[HSE06 hybrid DFT] an adatom of Sn on free-standing monolayer phosphorene (remark: such sites, shapes and spins missed their lab check): h_Sn above the outer atomic plane (q = 0) = 1.86 angstrom, net Bader charge of Sn in the 0 charge state = 0.49 e, total spin moment, charge state -1 = 1 μB, Sn–P bond length to the nearest neighbor (q = -1) = 2.57 angstrom, h_Sn above the outer atomic plane (q = -1) = 1.73 angstrom, net Bader charge of Sn in the -1 charge state = 0.54 e